With GGA-PBEsol, we obtain for the C_Ge defect (site 1 of 5) in Sn5Ge5Si2 (P3m1, No. 156) (1/15 substitution) a calculated highest occupied to lowest unoccupied eigenvalue gap of 0.000 eV. Calculations on the neutral C_i defect in SnSi7C8 (C2, No. 5) (calculated in a cell of 48 atoms) with HSE yield a calculated highest occupied to lowest unoccupied eigenvalue gap of 0.937 eV. With DD-RSH-CAM, we obtain for the Re_Nb defect in scheelite lanthanum orthoniobate (1/8 substitution) a calculated highest occupied to lowest unoccupied eigenvalue gap of 4.074 eV, a net μ_spin per cell of 2 μ_B and a largest on-site spin moment of 1.035 μ_B. Calculations on kesterite-type Cu2ZnGeTe4 with r2SCAN+SOC yield a calculated highest occupied to lowest unoccupied eigenvalue gap of 0.000 eV. Calculations on Au substituting for W in 2H-WTe2 (P63/mmc) (1 in 8) with DD-RSH-CAM yield a calculated highest occupied to lowest unoccupied eigenvalue gap of 0.000 eV. With SOGGA11, we obtain for the Au_Co defect in Mn2CoAl (F-43m, No. 216) (12.5% Au-doped) (remark: doubtful: the moment doesn't fit the electron count, so bands are partly filled on this k-mesh) a calculated highest occupied to lowest unoccupied eigenvalue gap of 0.000 eV. Calculations on Ga6NPAs4 (Cm) with TASK yield a calculated highest occupied to lowest unoccupied eigenvalue gap of 0.163 eV. Calculations on the neutral V_O defect in SrScPO (Pmc2_1, No. 26) (calculated in a cell of 32 atoms) with HSE yield a calculated highest occupied to lowest unoccupied eigenvalue gap of 1.235 eV. With HSE, we obtain for a neutral As-on-B antisite in Al2BAs3 (I-4m2) (30-atom cell) a calculated highest occupied to lowest unoccupied eigenvalue gap of 0.401 eV. With N12-SX, we obtain for the Fe_Sn defect in Ruddlesden–Popper Ba3Sn2O7 (1/4 substitution) a calculated highest occupied to lowest unoccupied eigenvalue gap of 1.311 eV, a net μ_spin per cell of 4 μ_B and a largest on-site spin moment of 3.213 μ_B. Calculations on a neutral O vacancy (next to 1 Mo and 1 V) in TiV2MoO10 (P4) (28-atom cell) with DD-PBE0 yield a calculated highest occupied to lowest unoccupied eigenvalue gap of 1.119 eV and a net μ_spin per cell of 2 μ_B. Calculations on a neutral In vacancy (site 2 of 2) in InGaBAs3 (P1) (24-atom cell) with HSE yield a calculated highest occupied to lowest unoccupied eigenvalue gap of 0.000 eV. With rVV10, we obtain for the neutral V_In defect (site 2 of 4) in In4Ga2Se5S (P3m1, No. 156) (calculated in a cell of 36 atoms) (remark: doubtful: the moment doesn't fit the electron count, so bands are partly filled on this k-mesh) a calculated highest occupied to lowest unoccupied eigenvalue gap of 0.000 eV. Calculations on the Ti_La defect in LaAlWO6 (P312, No. 149) (1/6 substitution) with HSE yield a calculated highest occupied to lowest unoccupied eigenvalue gap of 2.544 eV, a net μ_spin per cell of 1 μ_B and a largest on-site spin moment of 0.681 μ_B. With r²SCAN, we obtain for the Mn_Bi defect in La2BiSbTe2 (P-4m2, No. 115) (1/4 substitution) (remark: doubtful: the moment doesn't fit the electron count, so bands are partly filled on this k-mesh) a calculated highest occupied to lowest unoccupied eigenvalue gap of 0.000 eV. Calculations on a neutral S-on-W antisite (next to 6 S) in WSTe (P-6m2) (24-atom cell) with r2SCAN+D3(BJ) yield a calculated highest occupied to lowest unoccupied eigenvalue gap of 0.000 eV.